Formula; Case; Theory; Remark; ⁹¹Zr principal hyperfine coupling constant of smallest magnitude [MHz]; Zirconium-91 principal hyperfine coupling (intermediate in magnitude) [MHz]; Zirconium-91 principal hyperfine coupling (largest in magnitude) [MHz]
monoclinic zirconia; Ba_Zr, charge -1, spin 1/2, about C1 symmetry, nucleus: Zr with 7 O at 1.99 to 2.36 Å, 2.29 Å from the atom with the most spin; HSE06; "this charge is never the stable one; the isotropic part is numerically unsure by about 3 MHz; the isotropic part lacks core polarization"; 11.9; 12.9; 13.7